{"compound": "YRu", "space_group": "Pm-3m", "method": "r²SCAN-L", "volume [Å3/atom]": 19.7}
{"compound": "CrB-type tantalum monoboride", "system": "+0.5% biaxial strain in the (001) plane", "method": "PBEsol", "density of electronic states g(E) within roughly 0.2 eV on either side of the Fermi level [states/eV per atom]": 0.212, "Fermi-surface average of v_F [10⁵ m/s]": 6.650, "energy relative to the unstrained structure [meV per atom]": 0.876, "average in-plane normal stress (+ tensile, − compressive) [GPa]": 3.102}
{"compound": "CaHgGe", "space_group": "P63mc", "method": "LDA (VWN)", "density of electronic states g(E) within roughly 0.2 eV on either side of the Fermi level [states/eV per atom]": 0.149}
{"compound": "Ti2V3Cu", "space_group": "R-3m, no. 166", "method": "HSEsol", "remark": "without LO-TO splitting", "highest Γ-point phonon frequency [cm^-1]": 356}
{"compound": "Ta4V3W", "space_group": "P4/mmm, no. 123", "method": "PET-OMAD-S (machine-learned potential)", "remark": "without LO-TO splitting", "highest Γ-point phonon frequency [cm^-1]": 238}
{"compound": "BaPtSi", "space_group": "P2_13, no. 198", "method": "rSCAN", "remark": "doubtful: it includes the strain energy of another functional's geometry", "ΔE_f [eV per atom]": -1.05}
{"compound": "SrMg5", "space_group": "P6/mmm", "method": "PBEsol", "calculated E_g [eV]": 0.00}
{"compound": "Mg2HgS2Te", "space_group": "Cm, no. 8", "method": "PET-MAD-S 1.6 (machine-learned potential)", "volume [Å3/atom]": 26.9}
{"compound": "SrZrP2O8", "space_group": "P-3m1, no. 164", "method": "LAK", "hole conductivity effective mass (directional harmonic mean) [m_0]": 2.248}
{"compound": "MgGa2SnN4", "space_group": "Pmm2, no. 25", "method": "DD-RSH-CAM", "calculated minimum direct energy gap [eV]": 1.878}
{"compound": "PdGeS", "space_group": "Pca2_1, no. 29", "method": "PBEsol", "remark": "doubtful", "direction-averaged optical dielectric constant": 24.63, "isotropically averaged refractive index n(λ → ∞)": 4.963}
{"compound": "Ir7Ni", "space_group": "Fm-3m, no. 225", "method": "HSE06", "remark": "doubtful: it includes the strain energy of another functional's geometry", "ΔE_f [eV per atom]": -0.03}
{"compound": "CdP2", "space_group": "Pna21", "system": "at 1 GPa", "method": "GLLB-SC", "conduction-band effective mass [m_0]": 0.53}
{"compound": "V15Fe", "space_group": "Cmmm, no. 65", "method": "r2SCAN", "density of electronic states g(E) within roughly 0.4 eV on either side of the Fermi level [states/eV per atom]": 1.393}
{"compound": "lanthanum lutetium oxide", "space_group": "Pnma, no. 62", "method": "HSE06", "cell length a [Å]": 6.011, "unit cell dimension b [Å]": 8.397, "length of lattice vector c [Å]": 5.810, "density [g/cm³]": 8.197, "mean distance to the closest neighbouring atom [Å]": 2.242}
{"compound": "MgSc2Ir", "space_group": "P4/mmm, no. 123", "system": "+1% biaxial strain in the (110) plane, other dimensions held", "method": "vdW-DF-C09", "density of electronic states g(E) within roughly 0.2 eV on either side of the Fermi level [states/eV per atom]": 0.621, "Fermi-surface average of v_F [10⁵ m/s]": 3.871, "energy relative to the unstrained structure [meV per atom]": 2.252, "average in-plane normal stress (+ tensile, − compressive) [GPa]": 1.631}